First-principles data

| Crystal | System | Method | Remark | ¹⁷O C_Q [MHz] |
|---|---|---|---|---|
| low-density amorphous structure of InGaZnO4 at 5.24 grams per cubic centimetre | O atom (bonded to 2 In and 1 Ga; to 1 In, 1 Ga and 1 Zn without the defect; 3.81 Å from the defect) at an O vacancy holding two H (charge +2; as one H on metal and a hydroxyl; the missing O was bonded to 2 In and 2 Zn; nearest metals Zn at 1.9 Å, Zn at 2.0 Å, In at 2.3 Å, In at 2.7 Å and Ga at 3.5 Å) | LAK on r²SCAN geometries | such values missed their lab check; a learned potential made the glass | -2.51 |